[HSE06 hybrid DFT] CsCdP3O9 (space group Pnma), cadmium-site lithium (remark: further charges may be stable): transition level ε(0/1-) measured from the VBM = 0.73 eV, transition level ε(0/1-) measured down from the CBM = 5.69 eV
[r2SCAN with HSE06 band edges] α-NaFeO2-type SrHfN2 (space group R-3m), nitrogen-site oxygen (remark: Its formation energy is below zero at every Fermi level, so either the crystal takes up this defect in bulk, or a competing phase that would limit it isn't listed): transition level ε(1+/0) measured from the VBM = 1.19 eV, transition level ε(1+/0) measured down from the CBM = 0.00 eV
[r2SCAN with HSE06 band edges] SrSc2F8 (space group C2/m), strontium-site thulium (remark: further charges may be stable; 4f levels left out): transition level ε(1+/0) measured from the VBM = 7.25 eV, transition level ε(1+/0) measured down from the CBM = 0.86 eV
[r2SCAN+rVV10 with HSE06 band edges] In4AsP3 (space group Amm2), interstitial hydrogen atom (remark: further charges may be stable): transition level ε(1+/1-) measured from the VBM = 1.08 eV, transition level ε(1+/1-) measured down from the CBM = 0.02 eV
[r2SCAN with HSE06 band edges] Ag2ZnSiS4 (space group Pc), silicon antisite on the zinc site (remark: further charges may be stable): transition level ε(2+/0) measured from the VBM = 1.44 eV, transition level ε(2+/0) measured down from the CBM = 1.52 eV
[r2SCAN with HSE06 band edges] wurtzite BP (space group P63mc), P on B's site: transition level ε(2+/1+) measured from the VBM = 0.81 eV, transition level ε(2+/1+) measured down from the CBM = 0.90 eV, transition level ε(1+/0) measured from the VBM = 1.41 eV, transition level ε(1+/0) measured down from the CBM = 0.30 eV
[HSE06 hybrid DFT] Be(H2PO2)2 (space group P41212), O vacancy, site 8b at 0.06 0.71 0.97: transition level ε(2+/0) measured from the VBM = 2.63 eV, transition level ε(2+/0) measured down from the CBM = 4.89 eV
[DD-RSH-CAM] CuGaTeS (space group Cc), gallium-site silicon (remark: further charges may be stable): transition level ε(1+/1-) measured from the VBM = 1.72 eV, transition level ε(1+/1-) measured down from the CBM = 0.27 eV